TiTa₂Nb₃C₃ (No. 146) was studied in MACE-MPA-0 (machine-learned potential) (remark: without LO-TO splitting), where its maximum zone-center phonon frequency (no LO-TO splitting) equals 621 cm⁻¹. Na₂MgI₄ (No. 139) was studied in r2SCAN (remark: without LO-TO splitting), where its maximum zone-center phonon frequency (no LO-TO splitting) equals 205 cm⁻¹.